With r2SCAN+rVV10, we obtain for MoCl5 adsorbed on dried a-SiO2 with strained, exposed Si sites and 1.4 free OH/nm² (1.45 nm² cell) (remark: one patch of a glass that a learned potential made; the slab has a lower form) a closest Cl···Si contact, Cl of the molecule to Si of the surface of 2.30 angstrom, a closest Mo···O contact, Mo of the molecule to O of the surface of 2.22 angstrom, a maximum adsorption-induced Mo–Cl bond stretching in the molecule of 14 % and a Bader charge of the adsorbate of -0.01 e.

Calculations on HfCl4 adsorbed on clean CoSi2(111) surface with Si-Co-Si trilayer termination (1.10 nm² cell) with r2SCAN+rVV10 yield a closest Cl···Si contact, Cl of the molecule to Si of the surface of 2.32 angstrom, a closest Hf···Si contact, Hf of the molecule to Si of the surface of 3.31 angstrom, a maximum adsorption-induced Hf–Cl bond stretching in the molecule of 10 % and a Bader charge of the adsorbate of -0.36 e.